First-principles data

When a Ga atom (neighbours O at 1.81, 1.82 and 1.82 Å; H at 1.72 Å; nearest metal Ga at 3.22 Å; 1.72 Å from the defect) at an O vacancy holding two H (charge +2; as one H on metal and a hydroxyl; the missing O was bonded to 2 Ga and 2 Zn; nearest metals Ga at 1.8 Å, Ga at 1.9 Å, Zn at 2.6 Å, Zn at 3.4 Å and Zn at 3.6 Å) in low-density amorphous InGaZnO4 (5.24 g/cm³) is calculated with r2SCAN (remark: such values missed their lab check; a learned potential made the glass; includes a lasting rearrangement of the glass), the C_Q(⁷¹Ga) is 21.3 MHz and the asymmetry parameter of the nuclear quadrupole interaction is 0.84.